Calculated properties

CaPF₇ (P-1, triclinic) / r²SCAN shifted to the HSE06 gap / direct absorption onset at α = 1 μm⁻¹: 10.02 eV / computed absorption onset energy minus bandgap: 0.25 eV / direct absorption onset at α = 10 μm⁻¹: 10.90 eV / α_dir(589 nm): 0.00 per μm / ideal solar cell efficiency for a 0.5 μm thick absorber with direct absorption only: 0.0 %
VY₂CaO₆ (P1, triclinic) / r²SCAN+U shifted to the HSE06 gap / direct absorption onset at α = 1 μm⁻¹: 3.12 eV / computed absorption onset energy minus bandgap: 0.05 eV / direct absorption onset at α = 10 μm⁻¹: 4.71 eV / α_dir(589 nm): 0.00 per μm / ideal solar cell efficiency for a 0.5 μm thick absorber with direct absorption only: 1.8 %
ErK₃Sb₂O₆ (P-3m1, trigonal) / r²SCAN shifted to the HSE06 gap (remark: 4f levels left out) / direct absorption onset at α = 1 μm⁻¹: 4.28 eV / computed absorption onset energy minus bandgap: 0.49 eV / direct absorption onset at α = 10 μm⁻¹: 4.41 eV / α_dir(589 nm): 0.00 per μm / ideal solar cell efficiency for a 0.5 μm thick absorber with direct absorption only: 0.0 %
Rb5H3Cl2 (C2/m) / r²SCAN+rVV10 shifted to the HSE06 gap / direct absorption onset at α = 1 μm⁻¹: 4.44 eV / computed absorption onset energy minus bandgap: 0.28 eV / direct absorption onset at α = 10 μm⁻¹: 5.05 eV / α_dir(589 nm): 0.00 per μm / ideal solar cell efficiency for a 0.5 μm thick absorber with direct absorption only: 0.0 %
AgK₂AsO₄ (I-4, tetragonal) / r²SCAN shifted to the HSE06 gap / direct absorption onset at α = 1 μm⁻¹: 3.77 eV / computed absorption onset energy minus bandgap: 0.49 eV / direct absorption onset at α = 10 μm⁻¹: 5.80 eV / α_dir(589 nm): 0.00 per μm / ideal solar cell efficiency for a 0.5 μm thick absorber with direct absorption only: 0.6 %
U₃TlO₉ (Cmmm, orthorhombic) / r²SCAN+U shifted to the HSE06 gap / direct absorption onset at α = 1 μm⁻¹: 4.09 eV / computed absorption onset energy minus bandgap: 1.29 eV / direct absorption onset at α = 10 μm⁻¹: 4.23 eV / α_dir(589 nm): 0.00 per μm / ideal solar cell efficiency for a 0.5 μm thick absorber with direct absorption only: 1.2 %
CsKNa2S2 (P4mm) / r²SCAN+rVV10 shifted to the HSE06 gap / direct absorption onset at α = 1 μm⁻¹: 3.51 eV / computed absorption onset energy minus bandgap: 0.13 eV / direct absorption onset at α = 10 μm⁻¹: 4.27 eV / α_dir(589 nm): 0.00 per μm / ideal solar cell efficiency for a 0.5 μm thick absorber with direct absorption only: 1.1 %
NaKSb₂O₄ (C2, monoclinic) / r²SCAN shifted to the HSE06 gap / direct absorption onset at α = 1 μm⁻¹: 3.23 eV / computed absorption onset energy minus bandgap: 0.23 eV / direct absorption onset at α = 10 μm⁻¹: 4.32 eV / α_dir(589 nm): 0.00 per μm / ideal solar cell efficiency for a 0.5 μm thick absorber with direct absorption only: 2.5 %
CaGeO3 (C2/c) / r²SCAN shifted to the HSE06 gap / direct absorption onset at α = 1 μm⁻¹: 5.48 eV / computed absorption onset energy minus bandgap: 0.34 eV / direct absorption onset at α = 10 μm⁻¹: 6.19 eV / α_dir(589 nm): 0.00 per μm / ideal solar cell efficiency for a 0.5 μm thick absorber with direct absorption only: 0.0 %
La₂PbS₄ (I-42d, tetragonal) / r²SCAN shifted to the HSE06 gap / direct absorption onset at α = 1 μm⁻¹: 3.11 eV / computed absorption onset energy minus bandgap: 0.32 eV / direct absorption onset at α = 10 μm⁻¹: 3.45 eV / α_dir(589 nm): 0.00 per μm / ideal solar cell efficiency for a 0.5 μm thick absorber with direct absorption only: 3.0 %
PbBe₂B₂O₆ (P-1, triclinic) / r²SCAN shifted to the HSE06 gap + SOC / direct absorption onset at α = 1 μm⁻¹: 4.89 eV / computed absorption onset energy minus bandgap: 0.37 eV / direct absorption onset at α = 10 μm⁻¹: 4.95 eV / α_dir(589 nm): 0.00 per μm / ideal solar cell efficiency for a 0.5 μm thick absorber with direct absorption only: 0.0 %
InNa₃K₂Cl₆ (C2/m, monoclinic) / r²SCAN+rVV10 shifted to the HSE06 gap / direct absorption onset at α = 1 μm⁻¹: 4.01 eV / computed absorption onset energy minus bandgap: 0.24 eV / direct absorption onset at α = 10 μm⁻¹: 4.23 eV / α_dir(589 nm): 0.00 per μm / ideal solar cell efficiency for a 0.5 μm thick absorber with direct absorption only: 0.0 %
PuY₂K₃O₆ (C2/m, monoclinic) / r²SCAN shifted to the HSE06 gap / direct absorption onset at α = 1 μm⁻¹: 3.08 eV / computed absorption onset energy minus bandgap: 0.24 eV / direct absorption onset at α = 10 μm⁻¹: 4.07 eV / α_dir(589 nm): 0.00 per μm / ideal solar cell efficiency for a 0.5 μm thick absorber with direct absorption only: 4.3 %
C₁₁H₁₃N₃O₃ (P2₁, monoclinic) / r²SCAN+rVV10 shifted to the HSE06 gap / direct absorption onset at α = 1 μm⁻¹: 4.02 eV / computed absorption onset energy minus bandgap: 0.19 eV / direct absorption onset at α = 10 μm⁻¹: 4.02 eV / α_dir(589 nm): 0.00 per μm / ideal solar cell efficiency for a 0.5 μm thick absorber with direct absorption only: 0.0 %
Ni₂HgK₃F₉ (P-3m1, trigonal) / r²SCAN+U shifted to the HSE06 gap / direct absorption onset at α = 1 μm⁻¹: 4.76 eV / computed absorption onset energy minus bandgap: 0.24 eV / direct absorption onset at α = 10 μm⁻¹: 5.30 eV / α_dir(589 nm): 0.00 per μm / ideal solar cell efficiency for a 0.5 μm thick absorber with direct absorption only: 0.0 %
RbScSe₂O₆ (P6₃mc, hexagonal) / r²SCAN shifted to the HSE06 gap / direct absorption onset at α = 1 μm⁻¹: 6.13 eV / computed absorption onset energy minus bandgap: 0.20 eV / direct absorption onset at α = 10 μm⁻¹: 6.30 eV / α_dir(589 nm): 0.00 per μm / ideal solar cell efficiency for a 0.5 μm thick absorber with direct absorption only: 0.0 %